Calculated properties

At the r2SCAN with HSE06 band edges level, Tm on Ga2AsSb(110) (remark: this method failed a lab check: a barrier's change between two contacts on one III–V crystal; this method failed a lab check: a barrier's change between two nitrides or other such compounds on Si or Ge; 4f levels left out) shows an electron barrier of 0.06 eV and a hole barrier of 0.35 eV.
At the r2SCAN with HSE06 band edges level, Pt7Cu on 3C-SiC(110) (remark: this method failed its lab check) shows an electron barrier of 0.56 eV and a hole barrier of 1.66 eV.
According to r2SCAN with hybrid band edges, a-Si₀.₇Sr₀.₃O₁.₇ on top of 4H-SiC (remark: a learned potential made the glass; this method failed a lab check: barrier for electrons) has an electron barrier of 2.14 eV.
According to r2SCAN+rVV10 with HSE06 band edges, rhombohedral NaBiO₃(0001) covered by hexagonal ZrB₂(0001) (remark: this method failed a lab check: a barrier's change between two metals on one substrate) has an electron barrier of -0.75 eV and a hole barrier of 3.39 eV.
At the r2SCAN with HSE06 band edges level, a Ta₅Si₃ contact to Si(100), with interfacial Sb (remark: this method failed its lab check) shows an electron barrier of 0.39 eV and a hole barrier of 0.73 eV.
At the r2SCAN with HSE06 band edges level, an YB₁₂ contact to CdZnTe₂(110) (remark: this method failed its lab check) shows an electron barrier of 0.38 eV and a hole barrier of 1.09 eV.
At the r2SCAN with HSE06 band edges level, a ScSb contact to 4H-SiC(0001̄) (remark: this method failed its lab check) shows an electron barrier of 2.08 eV and a hole barrier of 1.06 eV.
According to r2SCAN+rVV10 with HSE06 band edges, tetragonal BaMoO₄(001) covered by TaN(101̄0) [P6̄m2] (remark: this method failed a lab check: a barrier's change between two metals on one substrate) has an electron barrier of 0.62 eV and a hole barrier of 4.90 eV.
At the r2SCAN with HSE06 band edges level, a ZrB₁₂ contact to AlGaSb₂(001) (remark: this method failed its lab check) shows an electron barrier of 0.53 eV and a hole barrier of 0.31 eV.
According to r2SCAN with HSE06 band edges, TiGa3 on AlGaN2(0001) (remark: this method failed its lab check) has an electron barrier of 0.79 eV and a hole barrier of 3.39 eV.
According to r2SCAN+rVV10 with HSE06 band edges, a Ru(0001) contact to 1L antimonene (remark: this method failed a lab check: a barrier's change between two contacts, against spectra) has an electron barrier of 0.895 eV and a hole barrier of 0.575 eV.
At the r2SCAN with HSE06 band edges level, ZrSi on Si(110), with segregated Sc (remark: this method failed its lab check) shows an electron barrier of 0.29 eV and a hole barrier of 0.83 eV.